Computed values

With DFT-HSE06, we obtain for TaNbInC in P-3m1 a bulk elastic modulus of 184 GPa.

With PET-OMat-S (machine-learned potential), we obtain for LiAl2IO6 in R3 a bulk elastic modulus of 115 GPa.

With DFT-PBEsol, we obtain for Mg7Cd in P-6m2 a bulk elastic modulus of 40 GPa.

With SevenNet-l3i5 (machine-learned potential), we obtain for Na3SbF6 in R3 a bulk elastic modulus of 31 GPa.

With DFT-r2SCAN, we obtain for InGeBi in Cm (on the lattice of InGeSb) a bulk elastic modulus of 63 GPa.

Calculations on Pd2CuIn in P4/mmm with DFT-PBEsol yield a bulk elastic modulus of 162 GPa.

With PET-OMat-S (machine-learned potential), we obtain for TiNb5C3 in R3 a bulk elastic modulus of 200 GPa.

Calculations on Ca2YSe3 in P-3m1 with DFT-HSE06 yield a bulk elastic modulus of 61 GPa.

Calculations on titanium orthosilicate (TiSiO4) in Cmmm with DFT-PBEsol yield a bulk elastic modulus of 256 GPa.

Calculations on PbGeSi3 in C2/m with MACE-MPA-0 (machine-learned potential) yield a bulk elastic modulus of 61 GPa.

With DFT-PBEsol, we obtain for La12Sn3Al in P4/mmm a bulk elastic modulus of 47 GPa.

With DFT-PBEsol, we obtain for Sc2MoO6 in I-42m a bulk elastic modulus of 157 GPa.